Simulation summary

compound  symmetry  case  functional  result
HfZr2TiO8  Amm2  -  DFT-PBEsol  lattice constant a 3.532 Å; lattice constant b 7.051 Å; lattice constant c 10.34 Å; density 6.924 g/cm³; mean distance to the nearest neighbour 2.003 Å
MgAg2  Immm, #71  -  DFT (LDA)  lattice constant a 3.039 Å; lattice constant b 3.760 Å; lattice constant c 8.713 Å; density 8.008 g/cm³; mean distance to the nearest neighbour 2.817 Å; shortest distance from Mg to its first shell of neighbours 2.817 Å
Ga2Al2SnO8  C2/m  +1% biaxial strain in the (001) plane  DFT-PBEsol  lattice constant a 11.99 Å; lattice constant b 3.070 Å; lattice constant c 9.478 Å; density 5.032 g/cm³; mean distance to the nearest neighbour 1.877 Å; shortest distance from Al to its first shell of neighbours 1.879 Å
Sn5Ge6Si3  R3m, #160  -0.5% biaxial strain in the (0001) plane  DFT-PBEsol  lattice constant a 4.180 Å; lattice constant c 72.13 Å; density 5.082 g/cm³; mean distance to the nearest neighbour 2.508 Å; shortest distance from Sn to its first shell of neighbours 2.571 Å; longest distance from Sn to its first shell of neighbours 2.824 Å
Cu2BiMn3O8  P31c  -  PBE+U  lattice constant a 6.144 Å; lattice constant c 10.62 Å
Sc2PBr2Cl  Pmmm  -  DFT-PBE  lattice constant a 5.180 Å; lattice constant b 5.364 Å; lattice constant c 5.376 Å; density 3.514 g/cm³; mean distance to the nearest neighbour 2.621 Å; shortest distance from Cl to its first shell of neighbours 2.590 Å
IrAgGa6  P-6m2, #187  at 4 GPa  DFT-PBEsol  lattice constant a 4.372 Å; lattice constant c 7.955 Å; density 9.060 g/cm³; mean distance to the nearest neighbour 2.558 Å
MgZn3O4  Pm, #6  -  DFT-PBE  lattice constant a 5.269 Å; lattice constant b 3.296 Å; lattice constant c 5.685 Å; density 4.784 g/cm³; mean distance to the nearest neighbour 1.994 Å